First-principles data

We ran PBEsol on the (010) surface plane of Mg2CdZnO4 [Cm, #8] (5.0 Å slab) and found that its calculated min. direct gap is 1.807 eV. When Nb3C2 [R-3c, #167] is calculated with PET-OMat-S (machine-learned potential), the compression modulus is 243 GPa. When LuAlTa2O8 [P2, #3] is calculated with PBEsol, the transverse sound velocity vt of the polycrystalline aggregate is 2.800 km/s and the Debye characteristic temperature from elastic data is 417.8 K. We ran LDA on Ag4Cu3 [I4mm, #107] and found that its mean density of states in a window of roughly ±0.2 eV centred on EF is 0.276 states/eV per atom.